Simulation summary

1. baddeleyite-type HfO2, substitutional F impurity at the O site neighboring a substitutional Ba impurity at the Hf site (F_{O}–Ba_{Hf}), ground-state structure at each charge state q: r²SCAN (remark: not checked against measurements) V_rel (q = -1, EF = VBM) 18.3 Å³, Ω_rel for q = -1 with EF at the conduction-band minimum 17.4 Å³, biaxial strain coefficient of the formation energy ((001) plane, tensile strain positive) in charge state -1, Fermi energy at the valence-band maximum -364 meV/%, dE_f/dε (uniaxial stress ∥ [100], tensile ε > 0, q = -1, EF = E_VBM) -155 meV/%
2. alpha-Al2O3, O interstitial neighboring a substitutional Ge impurity at the Al site (O_{i}–Ge_{Al}), ground-state structure at each charge state q: DD-r2SCAN (remark: the pair may not be bound; not checked against measurements) V_rel (q = +1, EF = VBM) 9.1 Å³, Ω_rel for q = +1 with EF at the conduction-band minimum 17.1 Å³, biaxial strain coefficient of the formation energy ((001) plane, tensile strain positive) in charge state +1, Fermi energy at the valence-band maximum -186 meV/%, minimum ∂E_form/∂ε over orientations, uniaxial tension along [100] with lateral relaxation, charge state +1, Fermi level at Ev -88 meV/%, maximum strain derivative of the defect formation energy over orientations, uniaxial tension along [100], charge state +1, Fermi level at the VBM -25 meV/%
3. monoclinic ZrO2 [P21/c], Pd interstitial defect (Pd_{i}), in the energetically most favorable arrangement on its migration route: r²SCAN (remark: not checked against measurements) V_rel (q = +2, EF = VBM) 11.0 Å³, Ω_rel for q = +2 with EF at the conduction-band minimum 11.2 Å³
4. wurtzite AlN, N interstitial neighboring a substitutional Y impurity at the Al site (N_{i}–Y_{Al}), ground-state structure at each charge state q: r²SCAN (remark: not checked against measurements) V_rel (q = +1, EF = VBM) 22.7 Å³, Ω_rel for q = +1 with EF at the conduction-band minimum 29.5 Å³, biaxial strain coefficient of the formation energy ((001) plane, tensile strain positive) in charge state +1, Fermi energy at the valence-band maximum -511 meV/%, minimum ∂E_form/∂ε over orientations, uniaxial tension along [100] with lateral relaxation, charge state +1, Fermi level at Ev -229 meV/%, maximum strain derivative of the defect formation energy over orientations, uniaxial tension along [100], charge state +1, Fermi level at the VBM -159 meV/%